{"compound": "NiPdTe", "space_group": "P4/nmm", "method": "r2SCAN+rVV10", "cell volume per atom [Å³ per atom]": 16.7}
{"compound": "Ag6Au7", "space_group": "R-3m", "system": "(02-21) surface", "method": "r2SCAN", "surface energy [J/m^2]": 0.82}
{"compound": "wolframite-type indium orthotantalate", "method": "Boltzmann equation in r2SCAN", "coherence fraction κC/(κP + κC) at 300 K from r2SCAN BTE calculations [%]": 2.60, "anisotropy factor κ_lat(max)/κ_lat(min) at T = 300 K from the BTE with the r2SCAN meta-GGA": 1.68, "worst-direction phonon thermal conductivity kph at 300 K (Boltzmann transport, r2SCAN) [W m-1 K-1]": 9.53, "average phonon broadening relative to mode frequency at 300 K from the BTE with the r2SCAN functional [%]": 1.42, "directionally averaged lattice thermal conductivity κL at 300 K from the r2SCAN phonon BTE [W m-1 K-1]": 12.75}
{"compound": "Mg2RuGe", "space_group": "P63/mmc", "method": "PBEsol", "line resistivity at 8 nm linewidth and 300 K (square cross-section) [uOhm cm]": 34.8}
{"compound": "rutile-type zirconium oxide", "space_group": "P4_2/mnm", "method": "r2SCAN", "lattice thermal conductivity along the most conductive direction at 300 K (BTE, r2SCAN) [W m-1 K-1]": 23.40}
{"compound": "langasite-type Fe3Sr3SbSi2O14", "method": "r2SCAN+U+rVV10", "remark": "the magnetic order is undecided", "magnetization M [Bohr magnetons per atom]": 0.22}
{"compound": "ZnCu2Sr2O2S2", "space_group": "I4/mmm", "system": "(116) slab", "method": "r2SCAN", "surface energy [J/m^2]": 0.78}
{"compound": "Nb3P2", "space_group": "P4/m", "method": "r2SCAN+rVV10, from the Fermi surface", "average plasma frequency ωp [eV]": 2.80}